A surface Co atom (bonded to 9 Co, and to Cl of the adsorbate; 0.1 Å above the adsorbate-free surface's top heavy atom; one of 5 alike) beside the adsorbed product of the step AlCl3 → AlCl2* + Cl* on bare Co(0001) (coverage 1.19 per nm²) was studied in r2SCAN+rVV10 (remark: the product may have lower forms), where its minimum bond distance r_min(Co–Co) equals 2.41 Å, its longest Co–Co bond length equals 2.54 Å and its Co–Cl bond length to the adsorbate equals 2.53 Å.